| Compound | System | Theory | Remark | Quadrupole interaction constant eQV_zz/h for zirconium-91 [MHz] | N↑ − N↓ in the atom's Voronoi cell [electrons] |
|---|---|---|---|---|---|
| baddeleyite (ZrO2) | Ti–Y complex (TiZr–YZr), charge 0, spin 1/2, about C1 symmetry, nucleus: Zr with 7 O at 2.01 to 2.35 Å, 2.19 Å from the atom with the most spin | DD-PBE0 on HSE06 geometries | a lower, rearranged state exists | -37.0 | -0.014 |